* hexagonal SnZrScC(11-20) in P6₃mc, hexagonal, 8.3 Å film: DFT-PBEsol electron work function 3.32 eV
* tetragonal NiPt₄(110) in I4/m, tetragonal, 8.6 Å film: BEEF-vdW (remark: doubtful) electron work function 5.62 eV
* SrCaSi4 in I-4m2, (100) surface, 8.6 Å film: HSE03+SOC electron work function 3.23 eV
* CoPtCu4 in P-3m1, (10-10) surface, 13.5 Å film: DFT-HSE06 electron work function 4.57 eV
* hexagonal AlYMg(10-10) in P6₃/mmc, hexagonal, 13.1 Å film: DFT-HSE06 electron work function 3.63 eV
* BaSi in Pnma, (010) surface, 8.1 Å film: MVS electron work function 2.60 eV
* WPt5 in R32, (10-10) surface, 8.3 Å film: DFT-PBEsol electron work function 5.15 eV
* Hf4C3N, (110) film, about 11 Å thick ({100} on the underlying cubic axes), with Ge for the outermost C: DFT-HSE06 electron work function 4.36 eV
* monoclinic Ni₅V(110) in C2/m, monoclinic, 6.3 Å film: HISS electron work function 4.73 eV
* hexagonal Zn₃Mo(0001) in P6₃/mmc, hexagonal, 11.1 Å film: DFT-PBEsol electron work function 4.55 eV
* monoclinic Zr₂Sc₂N₃(001) in C2/m, monoclinic, 10.9 Å film: SOGGA electron work function 3.38 eV
* orthorhombic AlInZr₂(110) in Pmmm, orthorhombic, 10.0 Å film: SG4 electron work function 4.08 eV
* tetragonal NaPoSe₂(001) in I4₁/amd, tetragonal, 11.9 Å film: AM05 (remark: doubtful) electron work function 4.18 eV
* La3Ti2N6 in I4/mmm, (101) surface, 3.9 Å film: r2SCAN+SOC electron work function 4.19 eV
* Y4Ag2ZnAl in R-3m, (10-10) surface, 4.4 Å film: DFT-HSE06 electron work function 3.20 eV
* orthorhombic Nb₈Ge(110) in Fmmm, orthorhombic, 8.3 Å film: HISS electron work function 3.83 eV
* tetragonal SnAg₂(100) in I4/mmm, tetragonal, 9.1 Å film: DFT-HSE06 electron work function 4.10 eV
* monoclinic Ga₂In₂La₃(010) in C2/m, monoclinic, 10.4 Å film: BEEF-vdW electron work function 3.26 eV
* tetragonal PdCoP(100) in P4/nmm, tetragonal, 3.6 Å film: r2SCAN+rVV10 (remark: doubtful) electron work function 4.87 eV
* tetragonal Au₂RhSc₃(101) in P4/mmm, tetragonal, 9.4 Å film: r2SCAN+SOC electron work function 3.51 eV
* tetragonal Co₂LaP₂(100) in P4/nmm, tetragonal, 4.0 Å film: DFT-r2SCAN (remark: doubtful) electron work function 3.26 eV
* SrIr2SnSb in P4/nmm, (100) surface, 8.8 Å film: HSE12s electron work function 3.80 eV
* ullmannite nickel antimony sulfide(001), 11.7 Å film: DFT-PBEsol electron work function 4.70 eV
* trigonal Al₄GaFe₇(10-10) in P-3m1, trigonal, 3.5 Å film: HISS electron work function 4.15 eV
* Nb5In in P4/mmm, (110) surface, 9.6 Å film: TASK electron work function 4.24 eV
* Sn₆AuPdSb₂, slab model of the (100) surface, about 12 Å thick (on the ordered crystal's own axes), with Bi for the outermost Sn: BEEF-vdW electron work function 4.27 eV
* monoclinic Re₂Mo₃S₇Te₃ in Cm, monoclinic, 2D form, 2 layers: DFT-r2SCAN (remark: doubtful) electron work function 5.25 eV
* monoclinic PtHf₂Ge₂(010) in C2/m, monoclinic, 4.0 Å film: DFT-r2SCAN electron work function 4.39 eV
* cubic cobalt phosphoselenide(001) in P2₁3, cubic, 5.5 Å film: DFT-PBEsol electron work function 4.88 eV
* TaRu2 in I41/amd, (001) surface, 12.0 Å film: r2SCAN+SOC electron work function 4.89 eV
* dihafnium silicide, slab model of the (100) surface, about 10 Å thick, with Nb for the outermost Hf: vdW-DF3-opt2 electron work function 3.92 eV
* tetragonal W₄VTa(110) in P4/mmm, tetragonal, 4.4 Å film: DFT-HSE06 electron work function 4.74 eV